First-principles data

RPBE ΔSCF on r2SCAN+rVV10 geometries predicts that a surface Ni atom (bonded to 6 Si, and to Co of the adsorbate; 1.4 Å below the adsorbate-free surface's top heavy atom) beside intact adsorbed CoCp(CO)2 on pristine NiSi(010) in the Pnma setting with b as the smallest lattice parameter (surface coverage 0.89 nm⁻²) (remark: its lab check passed, but had no case like this; the thin slab distorts; the surface is metastable, as it has a lower form; partly dissociated, with a bond stretched by over 18%; a bond of the surface opens) has an EB(Ni 2p3/2) − EB(substrate Ni 2p3/2) of -0.27 eV.